Computed values

According to r²SCAN, RhNbO$_4$(110) surface in I4$_1$md (11.9 Å slab) has a mean distance to the nearest neighbour of 1.925 Å, a distance between the film's outermost nuclei of 11.50 Å and a shortest distance between two atoms of 1.832 Å.
According to HSE, the (110) surface of SrGeF6 in Fm-3m (11.9 Å film) has a mean distance to the nearest neighbour of 1.866 Å, a distance between the film's outermost nuclei of 11.50 Å and a shortest distance between two atoms of 1.731 Å.
According to r²SCAN, MnCu$_2$Zn$_6$(001) surface in C2/m (11.3 Å slab) (remark: not the ground state) has a mean distance to the nearest neighbour of 2.593 Å, a distance between the film's outermost nuclei of 9.538 Å and a shortest distance between two atoms of 2.521 Å.
According to r²SCAN, PtAu$_4$Ag$_4$(001) surface in I4/mmm (8.2 Å slab) has a mean distance to the nearest neighbour of 2.821 Å, a distance between the film's outermost nuclei of 6.209 Å and a shortest distance between two atoms of 2.791 Å.
At the r²SCAN level, the (100) surface of Y4N3 in I4/mmm (4.9 Å film) shows a mean distance to the nearest neighbour of 2.284 Å, a distance between the film's outermost nuclei of 2.608 Å and a shortest distance between two atoms of 2.243 Å.
At the GGA-PBEsol level, LiUN$_2$(001) surface in I4$_1$/amd (8.3 Å slab) shows a mean distance to the nearest neighbour of 2.181 Å, a distance between the film's outermost nuclei of 5.572 Å and a shortest distance between two atoms of 2.164 Å.
According to HSE, K$_2$PtSb$_2$(100) surface in Cmcm (13.8 Å slab) has a mean distance to the nearest neighbour of 2.956 Å, a distance between the film's outermost nuclei of 13.05 Å and a shortest distance between two atoms of 2.646 Å.
At the HSE level, CaSn$_2$Te$_3$(010) surface in Immm (9.4 Å slab) shows a mean distance to the nearest neighbour of 3.104 Å, a distance between the film's outermost nuclei of 6.366 Å and a shortest distance between two atoms of 3.027 Å.
According to r²SCAN, Nb$_4$CrN$_5$(001) surface in I4/m (8.6 Å slab) has a mean distance to the nearest neighbour of 2.128 Å, a distance between the film's outermost nuclei of 6.978 Å and a shortest distance between two atoms of 2.070 Å.
According to r²SCAN, the (11-20) surface of Co4Pd in R-3m (6.3 Å film) has a mean distance to the nearest neighbour of 2.381 Å, a distance between the film's outermost nuclei of 5.573 Å and a shortest distance between two atoms of 2.293 Å.
At the r²SCAN level, the (010) surface of HfW3C4 in C2/m (6.2 Å film) shows a mean distance to the nearest neighbour of 2.043 Å, a distance between the film's outermost nuclei of 4.859 Å and a shortest distance between two atoms of 1.959 Å.
According to GGA-PBEsol, RhCo(001) surface in P2/m (6.3 Å slab) has a mean distance to the nearest neighbour of 2.495 Å, a distance between the film's outermost nuclei of 4.235 Å and a shortest distance between two atoms of 2.463 Å.